Simulation summary

1. PdGe in P2_13: MS-PBEl (remark: doubtful: the cell isn't fully relaxed) electronic density of states near the Fermi level (within about 0.2 eV) 0.329 states/eV per atom
2. Sn3Cu2In in P-6m2, on the lattice of Ag3Cu2In: DFT (PBEsol) electronic density of states near the Fermi level (within about 0.2 eV) 0.371 states/eV per atom, ħω_p (directional average) 9.076 eV, intraband plasma frequency ω_p (E ∥ ab) 10.05 eV, intraband plasma frequency ω_p (E ∥ c) 6.714 eV, bulk resistivity × MFP, directional mean 7.657 10⁻¹⁶ Ω m², resistivity–mean free path product in the basal plane 6.765 10⁻¹⁶ Ω m²
3. SnNbS2Se2 in P-6m2, pressure: 1.5 GPa: DFT-LDA electronic density of states near the Fermi level (within about 0.2 eV) 0.555 states/eV per atom
4. Ti4PSb3 in Cmmm: DFT (PBEsol) electronic density of states near the Fermi level (within about 0.2 eV) 0.584 states/eV per atom